Calculated properties

Calculations on Al6N5P in Cm, monoclinic (on the lattice of Ga6N5P) with DFT-PBEsol (remark: doubtful: the gap is so narrow that the bands may be inverted) yield a CBM effective mass of 0.24 m0. With PBE+D3(BJ), we obtain for SnMo3S5Se3 in P3m1, trigonal (-1% uniaxial strain along [11-20]) an average transverse strain of 0.198 %. Calculations on gold in Fm-3m, cubic (-2.25% biaxial strain in the (001) plane, other dimensions held) with PET-OMat-S (machine-learned potential) yield an E(ε) − E(0) of 16.25 meV/atom and a mean in-plane stress σ∥ (positive = tensile) of -6.891 GPa. With DFT-PBE, we obtain for ordered GeSe0.5Te0.5 in R-3m, rhombohedral a calculated minimum vertical band gap of 0.147 eV. Calculations on NiPtCoFe in Pmmm, orthorhombic with EAM (force field) yield a K0 of 185 GPa. With PET-OMAD-S (machine-learned potential), we obtain for Cd2MgSe3 in P21, monoclinic (-1% uniaxial strain along [010]) an E(ε) − E(0) of 0.318 meV/atom and a uniaxial stress (tension positive) of -0.363 GPa. Calculations on Sn2Co3Mn3 in P-4m2, tetragonal (-0.8% biaxial strain in the (001) plane) with DFT-PBEsol yield an average volume per atom of 13 A^3/atom. Calculations on wurtzite beryllium monosulfide with DFT-PBEsol yield a C33 of 219.9 GPa and a C44 of 54.25 GPa. With r²SCAN0, we obtain for Tl2CsScF6 in I4/m (at 2 GPa) a calculated minimum vertical band gap of 6.226 eV. With MACE-MPA-0 (machine-learned potential), we obtain for HfZrTi2N4 in Pmmm a ΔEf of -1.7 eV/atom. Calculations on ordered Ge0.7Si0.3 in Imm2, orthorhombic with DFT-PBE (remark: doubtful: it includes the strain energy of another functional's geometry) yield a ΔEf of 0.0 eV/atom. With AM05, we obtain for Ti2YKO6 in P4/mmm, tetragonal (at 6 GPa) a mh* (harmonic average over directions) of 1.377 m0. With rev-vdW-DF2, we obtain for WNbS2Te2 in P-6m2, hexagonal (-1.2% biaxial strain in the (0001) plane) a density of states within about 0.2 eV of the Fermi energy of 0.659 states/eV per atom, an E(ε) − E(0) of 3.170 meV/atom and a mean in-plane stress σ∥ (positive = tensile) of -2.084 GPa. Calculations on ordered Sc0.5In0.5N in R-3m, rhombohedral with DFT-PBEsol yield a unit-cell edge length a of 3.249 Å, a lattice constant c of 15.55 Å, a ρ of 6.582 g/cm³, a mean nearest-neighbor separation of 2.261 Å, a minimum first-shell coordination distance d_min of Sc of 2.241 Å and a largest Sc–ligand distance in the first coordination shell of 2.241 Å. With DFT-PBEsol, we obtain for TaNbTe8 in P422 (remark: without LO-TO splitting) a highest-frequency Γ mode without LO–TO splitting of 222 cm⁻¹. With DFT-PBEsol, we obtain for Sn4SeS3 in Pm-3m (remark: without LO-TO splitting) a highest-frequency Γ mode without LO–TO splitting of 107 cm⁻¹. With PBE+D3(BJ), we obtain for ordered Hg0.5Zn0.5S in P63mc, hexagonal (+0.75% uniaxial strain along [1-100]) a CBM effective mass of 0.09 m0. With revPBE, we obtain for Bi2Lu in Cmce, orthorhombic (remark: doubtful: it includes the strain energy of another functional's geometry) a ΔEf of -0.4 eV/atom. With DFT (LDA), we obtain for Ir2PdSi3 in P4mm, tetragonal a calculated band gap Eg of 0.0 eV. Calculations on Zn5MgO6 in Cm, monoclinic with rigid-ion Morse (force field) (remark: without LO-TO splitting) yield a highest-frequency Γ mode without LO–TO splitting of 678 cm⁻¹. With DFT-PBE, we obtain for AgBS2 in R3m a ΔEf of 0.0 eV/atom. With DFT (r2SCAN), we obtain for CrNiSe2 in P-3m1 (+1.6% uniaxial strain along [1-100]) a density of states within about 0.2 eV of the Fermi energy of 0.304 states/eV per atom, a degree of spin polarisation around EF of 97.54 % and a largest local spin magnetic moment μ_spin of 3.011 Bohr magnetons. With DFT-PBEsol, we obtain for Ag3Ni2Sr in P6/mmm, hexagonal (+1% biaxial strain in the (0001) plane, other dimensions held) a mean nearest-neighbor separation of 2.718 Å, a minimum first-shell coordination distance d_min of Sr of 3.179 Å and a largest Sr–ligand distance in the first coordination shell of 3.457 Å. Calculations on ZrTiCu2 in Amm2 with DFT-PBEsol yield a largest Zr–ligand distance in the first coordination shell of 3.174 Å.